Relaxed structures from a DFT study of Sc on Al's site next to a vacancy of N in AlN (P63mc)

They can include metastable forms, forms that only their symmetry keeps from distorting, and reference structures, such as a clean host or a free molecule. Many lattices were held, and may come from another functional. Learned potentials proposed many of the starting structures, and made any amorphous part.

A supercell with the defect (79 Al, 79 N and 1 Sc atoms, charge -1, net moment 2 μB), relaxed in HSE06:
159
Lattice="-12.4285 0 0 6.2142 -5.3817 9.9579 -1.5536 13.4542 0" pbc="T T T"
Al -4.667 4.469 0.004
Al -1.563 4.495 0.001
Al -12.45 7.188 0.003
Al -3.136 7.228 0.006
Al -10.9 9.871 0.002
Al -1.619 9.864 0.008
Al -12.416 12.57 0.002
N -10.864 -0.888 1.903
N -7.765 -0.899 1.898
N -4.66 -0.893 1.902
N -1.545 -0.891 1.904
N -9.317 1.796 1.897
N -6.217 1.79 1.898
N -3.106 1.792 1.9
N 0.006 1.797 1.901
N -10.875 4.486 1.898
N -7.771 4.479 1.9
N -4.666 4.471 1.905
N -1.551 4.477 1.902
N -3.104 7.136 1.938
N -9.323 7.175 1.899
N -6.217 7.165 1.902
N -0.001 7.175 1.906
N -10.871 9.868 1.903
N -7.77 9.864 1.901
N -1.519 9.882 1.94
N -4.659 9.865 2.012
Al -10.87 0.9 2.487
Al -7.766 0.894 2.485
Al -4.66 0.896 2.488
Al -1.551 0.898 2.487
Al -9.325 3.589 2.488
Al -6.218 3.582 2.487
Al -3.108 3.586 2.489
Al 0.002 3.588 2.489
Al -10.876 6.281 2.488
Al -7.769 6.277 2.484
Al -4.664 6.269 2.495
Al -1.551 6.269 2.497
Al -9.319 8.972 2.486
Al -6.21 8.967 2.494
Al -3.094 8.961 2.465
Al 0.009 8.973 2.5
Al -10.872 11.66 2.491
Al -7.761 11.657 2.485
Al -4.656 11.657 2.494
Al -1.545 11.667 2.495
N -9.318 -1.792 4.393
N -6.213 -1.792 4.39
N -3.106 -1.779 4.403
N 0.003 -1.785 4.399
N -7.765 0.896 4.383
N -4.662 0.901 4.391
N -1.555 0.901 4.387
N 1.556 0.898 4.383
N -9.328 3.59 4.386
N -6.217 3.583 4.384
N -3.111 3.587 4.389
N 0 3.586 4.389
N -7.77 6.276 4.381
N -4.667 6.273 4.399
N -1.546 6.272 4.395
N 1.556 6.28 4.389
N -9.32 8.973 4.387
N -6.225 8.961 4.402
N -3.09 8.96 4.395
N 0.011 8.969 4.399
Al -4.654 9.861 4.946
Al -7.766 -0.895 4.98
Al -4.66 -0.894 4.98
Al -1.552 -0.893 4.981
Al 1.556 -0.893 4.983
Al -9.32 1.794 4.971
Al -6.217 1.794 4.979
Al -3.107 1.794 4.98
Al 0.002 1.789 4.973
Al -7.77 4.483 4.97
Al -4.666 4.481 4.981
Al -1.557 4.482 4.978
Al 1.549 4.487 4.988
Al -9.316 7.178 4.972
Al -6.219 7.17 4.984
Al -3.105 7.172 4.972
Al 0.001 7.176 4.98
Al -7.766 9.866 4.981
Al -1.55 9.866 4.972
Al 1.558 9.867 4.984
N -6.212 -3.581 6.881
N -3.107 -3.589 6.865
N 0.001 -3.584 6.877
N 3.111 -3.586 6.884
N -7.768 -0.895 6.881
N -4.663 -0.893 6.882
N -1.555 -0.898 6.881
N 1.556 -0.895 6.881
N -6.218 1.794 6.879
N -3.11 1.793 6.881
N -0.002 1.776 6.863
N 3.112 1.785 6.858
N -7.761 4.482 6.856
N -4.669 4.481 6.88
N -1.57 4.484 6.869
N 1.527 4.498 6.889
N -9.308 7.186 6.863
N -6.217 7.172 6.882
N -3.109 7.171 6.878
N -0.008 7.184 6.87
Al -6.215 -1.789 7.47
Al -3.109 -1.798 7.459
Al 0.001 -1.791 7.467
Al 3.107 -1.791 7.472
Al -7.775 0.902 7.473
Al -4.666 0.901 7.472
Al -1.556 0.894 7.473
Al 1.558 0.906 7.48
Al -6.226 3.591 7.472
Al -3.116 3.589 7.474
Al -0.028 3.566 7.46
Al 3.11 3.586 7.495
Al -7.774 6.27 7.481
Al -4.663 6.278 7.467
Al -1.552 6.276 7.465
Al 1.56 6.312 7.461
Al -6.212 8.969 7.46
Al -3.108 8.969 7.455
Al -0.002 8.973 7.47
Al 3.113 8.973 7.473
N -0.126 3.509 9.323
N 1.563 6.425 9.324
N -4.654 -4.471 9.365
N -1.557 -4.486 9.363
N 1.543 -4.464 9.369
N 4.678 -4.455 9.371
N -6.217 -1.778 9.37
N -3.116 -1.796 9.364
N -0.011 -1.8 9.369
N 3.107 -1.795 9.372
N -4.676 0.905 9.371
N -1.579 0.873 9.371
N 1.535 0.858 9.373
N 4.642 0.908 9.372
N -6.242 3.597 9.371
N -3.142 3.591 9.371
N -7.741 6.313 9.374
N -4.657 6.283 9.369
N -1.552 6.279 9.368
Sc 1.733 4.38 9.824
Al -6.205 -3.573 9.956
Al -3.105 -3.585 9.952
Al -0.007 -3.588 9.954
Al 3.109 -3.589 9.954
Al -4.664 -0.889 9.954
Al -1.563 -0.907 9.955
Al -3.116 1.797 9.955
Al -0.017 1.769 9.952
Al -1.57 4.475 9.954
Al -3.103 7.173 9.953
Al 0.004 7.19 9.954
Al 3.124 7.199 9.954

A supercell with the defect (79 Al, 79 N and 1 Sc atoms, charge -1), relaxed in HSE06:
159
Lattice="-12.4285 0 0 6.2142 -5.3817 9.9579 -1.5536 13.4542 0" pbc="T T T"
Al -12.417 1.817 0.002
Al -9.316 1.808 0.001
Al -6.226 1.789 0.002
Al -4.678 4.446 0.006
Al -10.883 4.499 0
Al -7.782 4.476 0.002
Al -1.568 4.493 0.001
Al -12.464 7.195 -0.001
Al -9.34 7.18 0
Al -10.904 9.877 0
Al -7.792 9.857 -0.001
Al -12.4 12.595 0.003
Al -6.212 12.576 0
N -10.863 -0.882 1.905
N -7.766 -0.897 1.901
N -4.662 -0.892 1.906
N -1.545 -0.886 1.901
N -9.317 1.801 1.904
N -6.218 1.788 1.904
N -3.107 1.791 1.901
N 0.007 1.803 1.906
N -10.877 4.488 1.903
N -7.774 4.478 1.906
N -4.668 4.466 1.906
N -1.553 4.477 1.903
N -3.112 7.148 1.912
N -9.331 7.175 1.904
N -6.224 7.163 1.901
N -0.006 7.176 1.902
N -10.878 9.871 1.9
N -7.777 9.865 1.903
N -1.534 9.881 1.915
N -4.661 9.865 2.001
Al -10.869 0.905 2.494
Al -7.768 0.895 2.493
Al -4.661 0.896 2.492
Al -1.55 0.901 2.488
Al -9.327 3.592 2.5
Al -6.221 3.581 2.493
Al -3.109 3.584 2.49
Al 0.003 3.593 2.499
Al -10.883 6.28 2.495
Al -7.774 6.276 2.488
Al -4.667 6.27 2.485
Al -1.561 6.274 2.484
Al -9.326 8.972 2.486
Al -6.215 8.966 2.488
Al -3.098 8.963 2.471
Al -0.002 8.975 2.486
Al -10.873 11.662 2.49
Al -7.763 11.658 2.488
Al -4.655 11.66 2.49
Al -1.547 11.668 2.485
N -9.318 -1.795 4.391
N -6.212 -1.792 4.392
N -3.104 -1.778 4.399
N 0.003 -1.788 4.389
N -7.764 0.896 4.39
N -4.66 0.902 4.394
N -1.551 0.902 4.388
N 1.558 0.898 4.39
N -9.325 3.59 4.4
N -6.214 3.584 4.39
N -3.105 3.586 4.389
N 0.008 3.591 4.402
N -7.768 6.276 4.385
N -4.662 6.275 4.389
N -1.549 6.275 4.386
N 1.555 6.274 4.399
N -9.322 8.972 4.386
N -6.225 8.963 4.396
N -3.091 8.961 4.391
N 0.007 8.968 4.388
Al -4.655 9.864 4.945
Al -7.766 -0.898 4.981
Al -4.658 -0.894 4.981
Al -1.55 -0.894 4.979
Al 1.556 -0.898 4.979
Al -9.318 1.794 4.983
Al -6.214 1.794 4.983
Al -3.104 1.795 4.982
Al 0.003 1.79 4.978
Al -7.766 4.484 4.98
Al -4.661 4.484 4.978
Al -1.553 4.486 4.979
Al 1.558 4.484 5.016
Al -9.316 7.178 4.974
Al -6.214 7.173 4.977
Al -3.104 7.173 4.971
Al -0.002 7.176 4.976
Al -7.767 9.866 4.978
Al -1.55 9.865 4.97
Al 1.554 9.863 4.979
N -6.21 -3.582 6.879
N -3.103 -3.586 6.862
N 0.001 -3.589 6.873
N 3.109 -3.593 6.88
N -7.769 -0.902 6.881
N -4.662 -0.893 6.882
N -1.554 -0.9 6.879
N 1.553 -0.907 6.874
N -6.217 1.793 6.883
N -3.11 1.793 6.883
N -0.005 1.773 6.867
N 3.113 1.778 6.868
N -7.753 4.484 6.865
N -4.661 4.484 6.877
N -1.564 4.485 6.87
N 1.545 4.488 6.931
N -9.304 7.188 6.863
N -6.207 7.178 6.874
N -3.104 7.172 6.876
N -0.005 7.18 6.867
Al -6.214 -1.791 7.471
Al -3.108 -1.796 7.46
Al -0.002 -1.799 7.468
Al 3.104 -1.798 7.47
Al -7.773 0.893 7.473
Al -4.665 0.901 7.474
Al -1.559 0.891 7.476
Al 1.551 0.893 7.477
Al -6.216 3.592 7.47
Al -3.111 3.59 7.474
Al -0.026 3.56 7.47
Al 3.133 3.573 7.536
Al -7.764 6.28 7.476
Al -4.658 6.281 7.465
Al -1.548 6.276 7.468
Al 1.567 6.315 7.469
Al -6.207 8.974 7.46
Al -3.108 8.969 7.457
Al -0.002 8.969 7.47
Al 3.115 8.975 7.473
N -0.137 3.506 9.33
N 1.563 6.438 9.328
N -4.647 -4.452 9.365
N -1.56 -4.485 9.365
N 1.54 -4.463 9.37
N 4.681 -4.445 9.371
N -6.219 -1.773 9.371
N -3.12 -1.788 9.365
N -0.024 -1.812 9.37
N 3.102 -1.801 9.371
N 1.503 0.819 9.365
N -4.686 0.911 9.373
N -1.591 0.871 9.373
N 4.631 0.906 9.371
N -6.248 3.607 9.368
N -3.148 3.593 9.372
N -4.653 6.29 9.368
N -1.551 6.28 9.37
N -7.718 6.36 9.365
Sc 1.722 4.389 9.823
Al -0.025 1.763 9.95
Al 3.033 1.819 9.929
Al 4.595 4.536 9.931
Al 3.13 7.208 9.949
Al 3.109 -3.591 9.956
Al -3.101 7.175 9.956
